bare C54-TiSi2(001), surface Ti atom (bonded to 7 Si, and to C of the adsorbate; level with the adsorbate-free surface's top heavy atom) beside intact adsorbed SiMe3(NHSiMe3), coverage 0.64 per nm² by r²SCAN+rVV10 (remark: the thin slab distorts; the surface is metastable, as it has a lower form; a bond of the surface opens) => distance from Ti to its nearest bonded Si neighbour 2.55 Å, maximum Ti–Si bond length 2.86 Å, r(Ti_surf–C_ads) 2.55 Å